DFT results

At the BLYP level, a Mg dopant on a Zn site (next to 1 Pd and 2 Zn) in monoclinic Ba3Pd2Zn4 in C2/m (substituted fraction x = 1/12) (remark: doubtful: it includes the strain energy of another functional's geometry) shows a substitution energy of 0.35 eV.
According to hybrid DFT (HSE06), monoclinic Nb3Ru5Co2Ag2 in Pm has a density of states within about 0.4 eV of the Fermi level of 0.435 states/eV per atom, a spin polarisation near the Fermi level of -4.30 % and a largest spin moment on one atom of 1.980 μB.